Relaxed structures from a DFT study of interstitial H at the P core of the Lomer edge dislocation in InP (F-43m)

They can include metastable forms and reference structures, such as a clean host or a free molecule. Learned potentials proposed many of the starting structures, and made any amorphous part.

The defect in the dipole's cell (HIn280P280, charge -1), relaxed in r2SCAN:
561
Lattice="20.6708 -20.9767 -2.0937 20.6722 20.9767 2.0832 0 0 16.707" pbc="T T T"
In 20.689 -18.759 -0.011
P 22.85 -17.256 -0.008
P 18.72 -17.2 -0.007
In 21.263 -12.763 -0.001
In 25.391 -12.802 -0.006
In 17.206 -12.634 -0.002
In 13.127 -12.44 -0.005
P 27.55 -11.351 -0.007
P 23.348 -11.253 -0.004
P 19.283 -11.19 -0.003
P 11.02 -11.085 -0.002
P 15.228 -11.088 -0.003
In 8.948 -6.909 -0.003
In 13.092 -6.909 -0.004
In 17.188 -6.824 -0.005
In 21.205 -6.729 -0.007
In 25.357 -6.729 -0.005
In 29.563 -6.681 0.009
In 33.82 -6.682 0.008
P 11.02 -5.528 -0.003
P 6.929 -5.426 -0.002
P 15.111 -5.427 -0.004
P 19.126 -5.221 -0.005
P 23.24 -5.214 -0.01
P 27.414 -5.175 -0.01
P 35.969 -5.177 -0.011
In 9.65 -1.22 -0.003
In 12.39 -1.22 -0.003
In 1.554 -0.757 -0.004
In 5.717 -0.841 -0.002
In 16.323 -0.841 -0.005
In 20.486 -0.758 -0.008
In 24.707 -0.722 -0.016
In 38.676 -0.723 -0.019
In 28.955 -0.63 -0.003
In 34.429 -0.629 -0.004
P 31.692 -5.147 0.057
P 20.219 -20.201 2.083
In 23.113 -15.783 2.082
In 18.994 -15.74 2.083
P 25.272 -14.313 2.08
P 21.104 -14.244 2.082
P 17.115 -14.07 2.084
In 23.363 -9.75 2.083
In 27.539 -9.808 2.087
In 11.02 -9.681 2.086
In 15.215 -9.684 2.085
In 19.297 -9.742 2.084
P 8.92 -8.313 2.086
P 13.12 -8.313 2.085
P 25.452 -8.252 2.082
P 17.27 -8.245 2.085
P 21.315 -8.208 2.082
P 29.612 -8.228 2.093
In 11.02 -4.121 2.085
In 7.06 -4.008 2.086
In 14.98 -4.009 2.085
In 18.902 -3.756 2.083
In 23.024 -3.728 2.08
In 27.265 -3.66 2.078
In 36.119 -3.661 2.077
In 31.692 -3.514 2.084
P 9.07 -2.571 2.085
P 12.971 -2.571 2.086
P 5.25 -2.273 2.087
P 16.79 -2.274 2.084
P 20.886 -2.213 2.082
P 25.054 -2.196 2.079
P 38.33 -2.197 2.075
P 29.364 -2.111 2.081
P 34.02 -2.111 2.079
In 8.498 2.01 2.086
In 13.541 2.01 2.084
In 4.201 2.185 2.086
In 17.839 2.185 2.082
In 22.022 2.217 2.078
In 26.11 2.252 2.067
In 37.273 2.253 2.063
In 29.915 2.769 2.083
In 33.468 2.769 2.083
P 11.02 3.207 2.085
P 6.452 3.613 2.086
P 15.588 3.612 2.084
P 19.861 3.72 2.082
P 23.991 3.776 2.081
P 27.808 4.083 2.081
P 35.575 4.083 2.079
P 31.691 4.482 2.078
In 8.941 8.008 2.087
In 13.1 8.008 2.086
In 17.32 8.174 2.085
In 21.45 8.213 2.087
In 25.505 8.343 2.084
In 29.584 8.536 2.08
P 11.02 9.601 2.086
P 15.161 9.625 2.085
P 19.364 9.722 2.086
P 23.429 9.787 2.084
P 27.484 9.888 2.082
In 17.356 14.246 2.086
In 21.508 14.248 2.082
In 25.524 14.153 2.081
P 19.472 15.762 2.079
P 23.586 15.756 2.082
In 20.689 -18.759 4.176
P 22.85 -17.256 4.171
P 18.72 -17.2 4.173
In 21.261 -12.764 4.167
In 25.387 -12.808 4.169
In 17.206 -12.634 4.17
In 13.127 -12.44 4.174
P 27.546 -11.361 4.169
P 23.346 -11.255 4.168
P 19.283 -11.19 4.17
P 11.02 -11.085 4.173
P 15.228 -11.088 4.172
In 8.948 -6.908 4.175
In 13.092 -6.908 4.174
In 17.189 -6.823 4.173
In 21.205 -6.729 4.171
In 25.359 -6.731 4.17
In 29.579 -6.656 4.169
In 33.804 -6.657 4.168
P 11.02 -5.528 4.174
P 6.929 -5.425 4.175
P 15.111 -5.426 4.174
P 19.127 -5.219 4.172
P 23.242 -5.215 4.171
P 27.418 -5.173 4.169
P 35.966 -5.174 4.168
P 31.692 -5.067 4.168
In 9.65 -1.219 4.174
In 12.39 -1.22 4.174
In 1.555 -0.759 4.176
In 5.716 -0.84 4.175
In 16.323 -0.841 4.172
In 20.485 -0.76 4.171
In 24.697 -0.728 4.171
In 38.687 -0.727 4.167
In 28.965 -0.645 4.169
In 34.419 -0.644 4.168
P 7.931 0.62 4.175
P 14.109 0.62 4.173
P 3.745 0.741 4.176
P 18.295 0.741 4.171
P 22.492 0.775 4.171
P 26.705 0.842 4.17
P 36.679 0.842 4.167
P 30.575 1.383 4.169
P 32.808 1.383 4.168
In 11.02 4.801 4.173
In 6.646 5.104 4.175
In 15.394 5.103 4.172
In 19.599 5.193 4.171
In 23.717 5.236 4.171
In 27.695 5.515 4.169
In 35.689 5.515 4.168
In 31.692 5.834 4.169
P 8.916 6.439 4.173
P 13.124 6.438 4.172
P 17.439 6.663 4.171
P 21.607 6.733 4.171
P 25.596 6.907 4.17
P 29.587 7.145 4.169
P 33.796 7.146 4.168
In 11.02 11.16 4.177
In 15.173 11.168 4.178
In 19.35 11.225 4.173
In 23.415 11.235 4.17
In 27.497 11.292 4.17
P 13.1 12.748 4.186
P 17.261 12.723 4.173
P 25.442 12.732 4.17
P 21.396 12.769 4.171
In 19.689 17.248 4.169
In 23.811 17.221 4.17
P 21.827 18.764 4.17
P 29.611 -8.229 6.244
P 20.218 -20.199 6.267
In 23.12 -15.78 6.259
In 19.009 -15.724 6.255
P 25.277 -14.31 6.259
P 21.117 -14.234 6.255
P 17.12 -14.065 6.257
In 23.362 -9.752 6.256
In 27.539 -9.808 6.251
In 11.02 -9.683 6.263
In 15.216 -9.687 6.262
In 19.296 -9.746 6.26
P 8.919 -8.315 6.263
P 13.12 -8.315 6.262
P 25.451 -8.254 6.256
P 17.27 -8.247 6.261
P 21.314 -8.21 6.26
In 11.02 -4.12 6.263
In 7.06 -4.008 6.263
In 14.981 -4.009 6.262
In 18.902 -3.756 6.261
In 23.024 -3.728 6.262
In 27.265 -3.66 6.261
In 36.119 -3.661 6.258
In 31.692 -3.515 6.253
P 9.07 -2.57 6.262
P 12.971 -2.571 6.263
P 5.25 -2.273 6.264
P 16.79 -2.274 6.261
P 20.886 -2.213 6.261
P 25.054 -2.196 6.263
P 38.329 -2.197 6.258
P 29.364 -2.111 6.258
P 34.02 -2.111 6.256
In 8.498 2.01 6.263
In 13.541 2.01 6.262
In 4.201 2.185 6.265
In 17.839 2.185 6.261
In 22.022 2.217 6.264
In 26.11 2.252 6.274
In 37.273 2.252 6.271
In 29.915 2.769 6.255
In 33.468 2.769 6.254
P 11.02 3.207 6.262
P 6.452 3.613 6.263
P 15.588 3.612 6.261
P 19.861 3.721 6.261
P 23.991 3.776 6.261
P 27.808 4.083 6.258
P 35.575 4.083 6.256
P 31.691 4.482 6.26
In 8.94 8.003 6.262
In 13.1 8.003 6.261
In 17.325 8.168 6.26
In 21.451 8.213 6.255
In 25.505 8.343 6.256
In 29.585 8.536 6.259
P 11.02 9.595 6.262
P 15.166 9.615 6.261
P 19.366 9.72 6.258
P 23.429 9.787 6.257
P 27.484 9.888 6.258
In 17.354 14.245 6.261
In 21.507 14.247 6.26
In 25.523 14.154 6.259
P 19.471 15.761 6.26
P 23.585 15.757 6.259
P 22.865 -17.25 8.348
P 18.753 -17.172 8.341
In 21.265 -12.761 8.346
In 25.393 -12.801 8.346
P 23.349 -11.252 8.346
P 27.551 -11.35 8.345
P 19.282 -11.193 8.348
P 15.229 -11.091 8.35
In 17.189 -6.825 8.349
In 21.205 -6.73 8.349
In 25.357 -6.73 8.344
In 29.563 -6.681 8.329
In 33.82 -6.682 8.328
P 15.111 -5.428 8.35
P 19.126 -5.221 8.348
P 27.414 -5.176 8.349
P 35.97 -5.177 8.346
P 31.692 -5.147 8.28
In 16.323 -0.841 8.35
In 28.955 -0.631 8.342
In 34.429 -0.629 8.339
P 30.575 1.382 8.343
P 32.808 1.383 8.341
In 15.39 5.105 8.349
In 19.591 5.197 8.348
In 23.703 5.252 8.342
In 27.689 5.519 8.347
In 35.694 5.519 8.345
P 17.434 6.666 8.349
P 21.595 6.743 8.344
P 25.592 6.912 8.343
P 29.588 7.143 8.346
P 33.796 7.144 8.345
In 11.02 11.159 8.347
In 15.173 11.168 8.343
In 19.35 11.223 8.347
In 23.416 11.231 8.347
In 27.496 11.29 8.347
P 13.101 12.748 8.337
P 17.261 12.722 8.348
P 25.442 12.731 8.346
P 21.398 12.767 8.348
In 23.811 17.221 8.348
P 21.827 18.764 8.349
In 20.704 -18.75 8.357
In 17.207 -12.64 8.351
In 13.128 -12.443 8.351
P 11.02 -11.087 8.35
In 8.948 -6.91 8.351
In 13.092 -6.91 8.35
P 11.02 -5.529 8.35
P 6.929 -5.427 8.351
P 23.24 -5.215 8.352
In 9.65 -1.219 8.351
In 12.39 -1.22 8.351
In 1.553 -0.757 8.356
In 5.717 -0.84 8.353
In 20.487 -0.757 8.351
In 24.707 -0.722 8.357
In 38.676 -0.723 8.353
P 7.931 0.621 8.352
P 14.108 0.621 8.351
P 3.746 0.742 8.355
P 18.294 0.742 8.35
P 22.493 0.778 8.355
P 26.7 0.863 8.381
P 36.683 0.862 8.377
In 11.02 4.802 8.35
In 6.65 5.105 8.351
In 31.692 5.829 8.356
P 8.918 6.441 8.351
P 13.122 6.44 8.351
In 19.689 17.248 8.351
In 31.692 -3.618 10.345
P 29.412 -2.214 10.334
P 33.973 -2.214 10.332
P 20.239 -20.199 10.437
In 23.124 -15.777 10.436
In 19.016 -15.722 10.437
P 25.281 -14.306 10.435
P 21.122 -14.229 10.436
P 17.116 -14.073 10.438
In 23.365 -9.751 10.435
In 27.544 -9.8 10.435
In 11.02 -9.684 10.439
In 15.216 -9.687 10.438
In 19.297 -9.747 10.437
P 8.919 -8.316 10.44
P 13.12 -8.316 10.438
P 25.453 -8.251 10.434
P 17.271 -8.247 10.438
P 21.315 -8.211 10.436
P 29.617 -8.216 10.433
In 11.02 -4.121 10.439
In 7.06 -4.01 10.439
In 14.98 -4.01 10.438
In 18.901 -3.757 10.437
In 23.028 -3.72 10.441
In 27.249 -3.655 10.444
In 36.136 -3.658 10.441
P 9.069 -2.571 10.438
P 12.971 -2.572 10.439
P 5.251 -2.274 10.441
P 16.789 -2.274 10.438
P 20.882 -2.214 10.439
P 38.332 -2.189 10.446
In 8.502 2.011 10.44
In 13.536 2.011 10.438
In 4.212 2.188 10.442
In 17.828 2.188 10.437
In 22.006 2.228 10.444
In 29.884 2.769 10.415
In 33.499 2.771 10.413
P 11.02 3.209 10.439
P 6.46 3.615 10.441
P 15.58 3.615 10.438
P 19.845 3.727 10.437
P 23.956 3.806 10.43
P 27.782 4.085 10.427
P 35.603 4.085 10.425
P 31.691 4.461 10.436
In 8.941 8.009 10.439
In 13.099 8.008 10.438
In 17.319 8.175 10.437
In 21.447 8.215 10.434
In 25.505 8.337 10.437
In 29.584 8.534 10.436
P 11.02 9.602 10.438
P 15.16 9.626 10.437
P 19.362 9.724 10.436
P 23.43 9.784 10.435
P 27.482 9.885 10.435
In 17.356 14.245 10.435
In 21.508 14.246 10.437
In 25.524 14.152 10.435
P 19.473 15.762 10.44
P 23.586 15.755 10.436
P 25.052 -2.187 10.451
In 26.052 2.27 10.516
In 37.329 2.266 10.515
In 20.704 -18.75 12.517
P 18.753 -17.172 12.532
P 22.866 -17.25 12.525
In 21.265 -12.761 12.527
In 25.393 -12.8 12.524
In 17.207 -12.64 12.524
In 13.128 -12.443 12.525
P 23.35 -11.252 12.525
P 27.552 -11.35 12.524
P 19.282 -11.193 12.526
P 11.02 -11.087 12.527
P 15.229 -11.092 12.526
In 8.948 -6.909 12.528
In 13.092 -6.91 12.526
In 17.189 -6.825 12.526
In 21.205 -6.731 12.525
In 25.36 -6.73 12.524
In 29.59 -6.659 12.523
In 33.794 -6.66 12.522
P 11.02 -5.529 12.527
P 6.929 -5.427 12.528
P 15.111 -5.428 12.527
P 19.127 -5.222 12.525
P 23.241 -5.217 12.524
P 27.421 -5.177 12.523
P 35.963 -5.179 12.521
P 31.692 -5.078 12.522
H 31.692 -1.55 12.521
In 9.651 -1.221 12.527
In 12.389 -1.222 12.527
In 29.827 -0.992 12.522
In 33.565 -0.992 12.521
In 1.567 -0.753 12.53
In 5.724 -0.841 12.529
In 16.315 -0.841 12.526
In 20.472 -0.755 12.525
In 24.739 -0.653 12.524
In 38.639 -0.656 12.52
P 7.936 0.622 12.528
P 14.103 0.621 12.527
P 3.758 0.744 12.53
P 18.281 0.743 12.525
P 22.468 0.78 12.525
P 26.733 0.876 12.524
P 36.644 0.87 12.521
P 30.576 1.44 12.522
P 32.81 1.44 12.522
In 11.02 4.805 12.527
In 6.652 5.107 12.529
In 15.387 5.107 12.526
In 19.586 5.2 12.525
In 23.695 5.256 12.524
In 27.697 5.51 12.523
In 35.686 5.509 12.521
In 31.692 5.822 12.522
P 8.92 6.444 12.528
P 13.12 6.444 12.527
P 17.429 6.67 12.526
P 21.589 6.748 12.525
P 25.596 6.904 12.523
P 29.59 7.14 12.523
P 33.793 7.141 12.522
In 11.02 11.166 12.525
In 15.168 11.176 12.527
In 19.348 11.224 12.525
In 23.415 11.23 12.524
In 27.496 11.289 12.523
P 17.26 12.724 12.525
P 25.441 12.73 12.523
P 13.096 12.761 12.525
P 21.397 12.765 12.525
In 23.811 17.22 12.524
In 19.686 17.255 12.53
P 21.829 18.763 12.527
In 26.051 2.27 14.531
In 37.33 2.266 14.526
P 20.218 -20.199 14.606
In 23.121 -15.778 14.613
In 19.01 -15.724 14.619
P 25.279 -14.308 14.613
P 21.117 -14.233 14.618
P 17.12 -14.065 14.619
In 23.364 -9.751 14.614
In 27.544 -9.8 14.612
In 11.02 -9.683 14.615
In 15.216 -9.687 14.614
In 19.296 -9.746 14.614
P 8.919 -8.315 14.616
P 13.12 -8.315 14.615
P 25.452 -8.251 14.613
P 17.27 -8.247 14.615
P 21.314 -8.211 14.613
P 29.617 -8.216 14.613
In 11.02 -4.121 14.615
In 7.06 -4.009 14.616
In 14.98 -4.01 14.615
In 18.901 -3.757 14.613
In 23.028 -3.72 14.607
In 27.25 -3.655 14.602
In 36.136 -3.658 14.601
P 9.069 -2.571 14.616
P 12.971 -2.572 14.616
P 5.251 -2.274 14.616
P 16.789 -2.274 14.613
P 20.882 -2.214 14.611
P 25.052 -2.187 14.597
P 38.332 -2.189 14.594
In 8.503 2.012 14.617
In 13.536 2.011 14.615
In 4.212 2.188 14.618
In 17.828 2.188 14.613
In 22.005 2.228 14.606
In 29.884 2.769 14.63
In 33.499 2.771 14.63
P 11.02 3.209 14.616
P 6.46 3.616 14.617
P 15.579 3.615 14.615
P 19.844 3.727 14.614
P 23.956 3.806 14.619
P 27.781 4.085 14.619
P 35.603 4.085 14.618
P 31.691 4.461 14.609
In 8.942 8.01 14.617
In 13.098 8.01 14.616
In 17.318 8.176 14.615
In 21.447 8.216 14.616
In 25.505 8.337 14.61
In 29.584 8.534 14.61
P 11.02 9.605 14.616
P 15.16 9.627 14.615
P 19.362 9.724 14.615
P 23.43 9.784 14.613
P 27.482 9.885 14.611
In 17.354 14.245 14.615
In 21.508 14.245 14.613
In 25.523 14.152 14.612
P 19.472 15.758 14.614
P 23.586 15.755 14.613
In 31.692 -3.617 14.699
P 29.413 -2.213 14.711
P 33.973 -2.214 14.71
P 7.931 0.62 16.704
P 14.108 0.62 16.702
P 3.746 0.742 16.704
P 18.293 0.741 16.7
P 22.492 0.777 16.694
P 26.7 0.863 16.667
P 36.683 0.862 16.664
P 30.575 1.383 16.702
P 32.808 1.384 16.702
In 11.02 4.804 16.705
In 6.651 5.107 16.706
In 15.389 5.106 16.704
In 19.59 5.198 16.703
In 23.702 5.253 16.707
In 27.689 5.52 16.699
In 35.694 5.519 16.697
In 31.692 5.83 16.688
P 8.919 6.443 16.705
P 13.122 6.443 16.704
P 17.432 6.668 16.704
P 21.594 6.743 16.706
P 25.591 6.912 16.704
P 29.588 7.143 16.699
P 33.796 7.144 16.699
In 11.02 11.166 16.707
In 15.168 11.176 16.704
In 19.348 11.225 16.704
In 23.416 11.231 16.701
In 27.496 11.29 16.699
P 17.26 12.725 16.704
P 25.442 12.731 16.7
P 13.096 12.761 16.706
P 21.398 12.766 16.702
In 23.811 17.22 16.701
In 19.686 17.256 16.697
P 21.829 18.763 16.699
